Computed values

Within r2SCAN + spin-orbit coupling, C9H22ClNO6 in No. 2 is found to have a valence spin splitting of 0.00 meV, a valence spin splitting coefficient α of 0.00 eV Å, a conduction spin splitting of 0.00 meV and a conduction spin splitting coefficient α of 0.00 eV Å.
Within r2SCAN + spin-orbit coupling, Sn(AsO4)F in No. 62 is found to have a valence spin splitting of 0.00 meV, a valence spin splitting coefficient α of 0.00 eV Å, a conduction spin splitting of 0.00 meV and a conduction spin splitting coefficient α of 0.00 eV Å.
Pb4HgBr8 in C2/m was studied in r2SCAN + spin-orbit coupling, where its valence spin splitting equals 0.00 meV, its valence spin splitting coefficient α equals 0.00 eV Å, its conduction spin splitting equals 0.00 meV and its conduction spin splitting coefficient α equals 0.00 eV Å.
Within r2SCAN + spin-orbit coupling, Rb2TiCl5F in No. 107 is found to have a valence spin splitting of 0.00 meV and a conduction spin splitting of 0.00 meV.
ZnSn(SO4)3 in No. 161 was studied in r2SCAN + spin-orbit coupling, where its valence spin splitting equals 0.00 meV and its conduction spin splitting equals 0.00 meV.
C3H4N2S in No. 61 was studied in r2SCAN + spin-orbit coupling, where its valence spin splitting equals 0.00 meV, its valence spin splitting coefficient α equals 0.00 eV Å, its conduction spin splitting equals 0.00 meV and its conduction spin splitting coefficient α equals 0.00 eV Å.
CsPaTeO6 in No. 74 was studied in r2SCAN + spin-orbit coupling, where its valence spin splitting equals 0.00 meV, its valence spin splitting coefficient α equals 0.00 eV Å, its conduction spin splitting equals 0.00 meV and its conduction spin splitting coefficient α equals 0.00 eV Å.
Within r2SCAN + spin-orbit coupling, S4N2 in No. 102 is found to have a valence spin splitting of 0.00 meV and a conduction spin splitting of 0.00 meV.
Within r2SCAN + spin-orbit coupling, K5CuAs2 in No. 166 is found to have a valence spin splitting of 0.00 meV, a valence spin splitting coefficient α of 0.00 eV Å, a conduction spin splitting of 0.00 meV and a conduction spin splitting coefficient α of 0.00 eV Å.
Within r2SCAN + spin-orbit coupling, C15H12FN3O in P21 is found to have a valence spin splitting of 0.00 meV and a conduction spin splitting of 0.00 meV.
Within r2SCAN + spin-orbit coupling, Sr2HCl2F in No. 115 is found to have a valence spin splitting of 0.00 meV and a conduction spin splitting of 0.00 meV.
Within r2SCAN + spin-orbit coupling, C13H14BrNO2S2 in No. 2 is found to have a valence spin splitting of 0.00 meV, a valence spin splitting coefficient α of 0.00 eV Å, a conduction spin splitting of 0.00 meV and a conduction spin splitting coefficient α of 0.00 eV Å.
Within r2SCAN + spin-orbit coupling, Rb2YAcS4 in No. 10 is found to have a valence spin splitting of 0.00 meV, a valence spin splitting coefficient α of 0.00 eV Å, a conduction spin splitting of 0.00 meV and a conduction spin splitting coefficient α of 0.00 eV Å.
KSbCl6 in No. 15 was studied in r2SCAN + spin-orbit coupling, where its valence spin splitting equals 0.00 meV, its valence spin splitting coefficient α equals 0.00 eV Å, its conduction spin splitting equals 0.00 meV and its conduction spin splitting coefficient α equals 0.00 eV Å.
Within r2SCAN + spin-orbit coupling, CaGa2SnO6 in No. 148 is found to have a valence spin splitting of 0.00 meV, a valence spin splitting coefficient α of 0.00 eV Å, a conduction spin splitting of 0.00 meV and a conduction spin splitting coefficient α of 0.00 eV Å.
Within r2SCAN + spin-orbit coupling, AlCl4 in C2/m is found to have a valence spin splitting of 0.00 meV, a valence spin splitting coefficient α of 0.00 eV Å, a conduction spin splitting of 0.00 meV and a conduction spin splitting coefficient α of 0.00 eV Å.